First-principles data

LaHgO2Cl [P2_1/m, no. 11] / r2SCAN / minimum mercury–oxygen bond distance d_min: 1.99 Å / minimum lanthanum–oxygen bond distance d_min: 2.42 Å / minimum mercury–chlorine bond distance d_min: 3.05 Å
Sc3Te2 [Pnma, no. 62] / r2SCAN / minimum scandium–tellurium bond distance d_min: 2.88 Å
YZr2Zn3 [P4/mmm, no. 123] / r2SCAN / minimum zirconium–zinc bond distance d_min: 2.87 Å / minimum yttrium–zinc bond distance d_min: 3.06 Å
Ba3MgSb2O9 [P-3m1, no. 164] / r2SCAN / minimum antimony–oxygen bond distance d_min: 1.95 Å / minimum magnesium–oxygen bond distance d_min: 2.12 Å / minimum barium–oxygen bond distance d_min: 2.86 Å
YMgNiZn [F-43m, no. 216] / r2SCAN / minimum magnesium–nickel bond distance d_min: 2.87 Å / minimum yttrium–nickel bond distance d_min: 2.87 Å / minimum yttrium–zinc bond distance d_min: 2.87 Å
SrCu7O12 [Im-3, no. 204] / r2SCAN / minimum copper–oxygen bond distance d_min: 1.85 Å / minimum strontium–oxygen bond distance d_min: 2.62 Å
MgPt2In4 [R-3m, no. 166] / r2SCAN / minimum magnesium–platinum bond distance d_min: 2.67 Å / minimum platinum–indium bond distance d_min: 2.74 Å
Cs4Y3ScTe8 [R-3m, no. 166] / r2SCAN+rVV10 / minimum scandium–tellurium bond distance d_min: 3.00 Å / minimum yttrium–tellurium bond distance d_min: 3.09 Å / minimum cesium–tellurium bond distance d_min: 3.74 Å
CaFe2Si4O12 [C2, no. 5] / r2SCAN+U / minimum silicon–oxygen bond distance d_min: 1.59 Å / minimum iron–oxygen bond distance d_min: 1.90 Å / minimum calcium–oxygen bond distance d_min: 2.36 Å
MgGa8 [I4/mmm, no. 139] / r2SCAN / nearest-neighbour Ga–Ga distance: 2.86 Å / minimum magnesium–gallium bond distance d_min: 2.94 Å
CaPuO2Br [P2_1/m, no. 11] / r2SCAN / minimum plutonium–oxygen bond distance d_min: 2.17 Å / minimum calcium–oxygen bond distance d_min: 2.28 Å / minimum calcium–bromine bond distance d_min: 3.07 Å
Rb3Ho3ThTe8 [R-3m, no. 166] / r2SCAN+rVV10 / minimum holmium–tellurium bond distance d_min: 3.07 Å / minimum thorium–tellurium bond distance d_min: 3.15 Å / minimum rubidium–tellurium bond distance d_min: 3.62 Å